Task: estimate the r2SCAN on HSE06 geometries result for La on Hf's site next to Si on Hf's site in HfSiO4 (I41/amd) (charge -2, spin 1/2, about C1 symmetry, nucleus: Si with 3 O at 1.71 to 1.77 Å, part of the defect and with the most spin).
Answer: net spin within the atom's Voronoi cell 0.623 electrons

Q: What does PBEsol on HSE06 geometries give for the Ru_Al defect in α-aluminium oxide (R-3c, #167) (charge 0, spin 1/2, about C3 symmetry, nucleus: Ru with 6 O at 2.00 to 2.03 Å, part of the defect and with the most spin)?
A: The net spin within the atom's Voronoi cell is 0.772 electrons.

Task: estimate the DD-PBE0 on HSE06 geometries result for the W_Ga defect in wurtzite gallium(III) nitride (charge +2, spin 1/2, about Cs symmetry, nucleus: W with 4 N at 1.91 to 1.94 Å, part of the defect and with the most spin).
Answer: net spin within the atom's Voronoi cell 0.686 electrons

Q: What does hybrid DFT (HSE06) give for In_Ge–N_Ge in germanium-I (at the measured lattice, charge -1, spin 1/2, about C3v symmetry, nucleus: Ge with 4 Ge at 2.45 to 2.47 Å, 6.36 Å from the atom with the most spin, mean of 6 alike) (remark: the cell is far too small for this state; sensitive to the k-mesh)?
A: The net spin within the atom's Voronoi cell is 0.013 electrons, the s contribution to the site's PAW-sphere spin magnetisation is 0.005 electrons and the PAW-sphere p spin population of the atom is 0.003 electrons.

Task: estimate the r2SCAN on HSE06 geometries result for Sc on Si's site next to interstitial F in 4H-SiC (P63mc) (4H polytype, charge +1, spin 1/2, on the quasi-cubic site of Si, about Cs symmetry, nucleus: Sc with 1 F at 1.88 Å, 4 C at 2.06 to 2.20 Å and 3 Si at 2.60 Å, part of the defect, 2.17 Å from the atom with the most spin).
Answer: net spin within the atom's Voronoi cell 0.092 electrons

Q: What does PBEsol on HSE06 geometries give for Sn_Ge–V_Si in zinc-blende Si0.5Ge0.5 (F-43m, #216) (an ordered alloy, charge 0, spin 1, about C3v symmetry, nucleus: Ge with 4 Si at 2.39 to 2.41 Å, 4.01 Å from the atom with the most spin, mean of 6 alike) (remark: the ground state is unsure; probably depends on the cell's size)?
A: The net spin within the atom's Voronoi cell is 0.025 electrons.

Q: What does r2SCAN on HSE06 geometries give for C_Si–Zr_Si in low quartz (silicon dioxide) (charge -1, spin 1/2, about C1 symmetry, nucleus: C with 3 O at 1.31 to 1.38 Å, part of the defect and with the most spin) (remark: a lower, rearranged state exists)?
A: The net spin within the atom's Voronoi cell is 0.650 electrons.

Q: What does hybrid DFT (HSE06) give for substitutional vanadium on the Zr site in monoclinic zirconium oxide (P2_1/c, #14) (charge +2, spin 1/2, about C1 symmetry, nucleus: Zr with 7 O at 2.03 to 2.23 Å, 2.22 Å from the atom with the most spin) (remark: a lower, rearranged state exists)?
A: The net spin within the atom's Voronoi cell is -0.011 electrons, the s contribution to the site's PAW-sphere spin magnetisation is -0.002 electrons, the PAW-sphere p spin population of the atom is -0.001 electrons and the d-orbital spin population in the atom's PAW sphere is -0.008 electrons.

Q: What does hybrid DFT (HSE06) give for the Mn_B defect in cubic boron nitride (charge -1, spin 5/2, about Td symmetry, nucleus: Mn with 4 N at 1.86 Å, part of the defect and with the most spin)?
A: The net spin within the atom's Voronoi cell is 4.207 electrons, the s contribution to the site's PAW-sphere spin magnetisation is 0.026 electrons, the PAW-sphere p spin population of the atom is 0.150 electrons and the d-orbital spin population in the atom's PAW sphere is 3.973 electrons.

Q: What does PBEsol on HSE06 geometries give for Mo on Ti's site in tetragonal SrTiO3 (I4/mcm) (charge +1, spin 1/2, about C1 symmetry, nucleus: Mo with 6 O at 1.86 to 2.02 Å, part of the defect and with the most spin) (remark: some of the distortion may be the host's own)?
A: The net spin within the atom's Voronoi cell is 0.466 electrons.

Q: What does hybrid DFT (HSE06) give for C on O's site next to Mg on Hf's site in HfO2 (Pca21) (charge +1, spin 1/2, on the O site with 3 Hf at a mean 2.10 Å, about C1 symmetry, nucleus: Mg with 6 O at 1.96 to 2.34 Å and 1 C at 2.22 Å, part of the defect, 2.22 Å from the atom with the most spin) (remark: the electron may be partly the host's own)?
A: The net spin within the atom's Voronoi cell is 0.022 electrons, the PAW-sphere p spin population of the atom is 0.002 electrons and the d-orbital spin population in the atom's PAW sphere is 0.004 electrons.

Q: What does DD-PBE0 on HSE06 geometries give for the Mn_Si defect in disilicon dinitride oxide (Si2N2O) (Cmc2_1, #36) (charge -1, spin 2, about C1 symmetry, nucleus: Si with 1 O at 1.64 Å and 3 N at 1.68 to 1.74 Å, 3.0 Å from the atom with the most spin)?
A: The net spin within the atom's Voronoi cell is 0.009 electrons.

Q: What does hybrid DFT (HSE06) give for Hf on Y's site next to N on O's site in cubic Y2O3 (Ia-3) (charge -1, spin 1/2, on the Y site with 6 O at a mean 2.28 Å, about C1 symmetry, nucleus: Y with 6 O at 2.28 to 2.36 Å, with the most spin)?
A: The net spin within the atom's Voronoi cell is 0.175 electrons, the s contribution to the site's PAW-sphere spin magnetisation is 0.011 electrons, the PAW-sphere p spin population of the atom is 0.019 electrons, the d-orbital spin population in the atom's PAW sphere is 0.092 electrons and the N_f↑ − N_f↓ in the atom's PAW sphere is 0.003 electrons.

Q: What does r2SCAN on HSE06 geometries give for Co on C's site in C (Fd-3m) (charge -1, spin 1, about C3v symmetry, nucleus: C with 4 C at 1.53 to 1.55 Å, 3.86 Å from the atom with the most spin, mean of 3 alike)?
A: The net spin within the atom's Voronoi cell is 0.010 electrons.

Task: estimate the PBEsol on HSE06 geometries result for the Mn_Ti defect in anatase titania (charge 0, spin 3/2, about D2d symmetry, nucleus: Mn with 6 O at 1.89 to 1.90 Å, part of the defect and with the most spin).
Answer: net spin within the atom's Voronoi cell 2.647 electrons

Q: What does r2SCAN on HSE06 geometries give for Ge on La's site in hexagonal La2O3 (P-3m1) (charge -2, spin 1/2, about C1 symmetry, nucleus: Ge with 2 O at 1.94 to 1.98 Å and 1 La at 3.25 Å, part of the defect and with the most spin) (remark: this charge is never the stable one)?
A: The net spin within the atom's Voronoi cell is 0.481 electrons.

Q: What does DD-PBE0 on HSE06 geometries give for the Co_Hf defect in ordered Hf0.5Zr0.5O2 (Pc, #7) (polar orthorhombic phase, Hf and Zr in alternate (001) planes, charge -3, spin 1, about C1 symmetry, nucleus: Co with 3 O at 2.02 to 2.09 Å, part of the defect and with the most spin)?
A: The net spin within the atom's Voronoi cell is 2.032 electrons.

Q: What does DD-PBE0 on HSE06 geometries give for Al on Sn's site next to Zn on Sn's site in rutile SnO2 (P42/mnm) (charge -2, spin 1/2, about Cs symmetry, nucleus: Sn with 6 O at 1.99 to 2.15 Å, 2.15 Å from the atom with the most spin)?
A: The net spin within the atom's Voronoi cell is -0.006 electrons.

Task: estimate the PBEsol on HSE06 geometries result for Mg_Ga–N_O in β-gallia (C2/m, #12) (charge +3, spin 1/2, on the O site with 3 Ga at a mean 1.91 Å and the Ga site with 6 O at a mean 2.00 Å, about C1 symmetry, nucleus: Mg with 5 O at 1.93 to 2.17 Å, part of the defect, 2.62 Å from the atom with the most spin).
Answer: net spin within the atom's Voronoi cell 0.008 electrons

Task: estimate the hybrid DFT (HSE06) result for the Sn_P defect in cubic gallium(III) phosphide (charge 0, spin 1/2, about C1 symmetry, nucleus: P with 4 Ga at 2.33 to 2.37 Å, 3.97 Å from the atom with the most spin).
Answer: net spin within the atom's Voronoi cell 0.034 electrons, s contribution to the site's PAW-sphere spin magnetisation 0.001 electrons, PAW-sphere p spin population of the atom 0.018 electrons and d-orbital spin population in the atom's PAW sphere 0.002 electrons

Q: What does PBEsol on HSE06 geometries give for the Y_Ge defect in rutile germanium oxide (P4_2/mnm, #136) (charge 0, spin 1/2, about Cs symmetry, nucleus: Y with 8 O at 2.05 to 3.02 Å, part of the defect, 2.3 Å from the atom with the most spin)?
A: The net spin within the atom's Voronoi cell is -0.004 electrons.

Task: estimate the DD-PBE0 on HSE06 geometries result for P on In's site next to P on In's site in zinc-blende InP (F-43m) (charge -1, spin 1/2, about C1 symmetry, nucleus: In with 4 P at 2.54 to 2.66 Å, 4.39 Å from the atom with the most spin) (remark: this charge is never the stable one).
Answer: net spin within the atom's Voronoi cell 0.037 electrons

Q: What does DD-PBE0 on HSE06 geometries give for Tc on Si's site in beta-Si3N4 (P63/m) (charge -2, spin 1/2, about C1 symmetry, nucleus: Si with 4 N at 1.64 to 1.77 Å, 2.94 Å from the atom with the most spin)?
A: The net spin within the atom's Voronoi cell is 0.005 electrons.